Computed values

Compound; Space group; Case; Theory; Remark; ²⁹Si isotropic hf coupling (A_xx + A_yy + A_zz)/3 [MHz]; Anisotropic ²⁹Si hyperfine constant b (A∥ = a + 2b) [MHz]
diamond cubic silicon; Fd-3m; Ge_Si-Fe_i, charge +1, spin 3/2, about Cs symmetry, nucleus: Si with 4 Si at 2.35 to 2.39 Å and 1 Fe at 2.78 Å, 2.78 Å from the atom with the most spin, mean of 2 alike; HSE06; the isotropic part lacks core polarization; -4.28; 0.72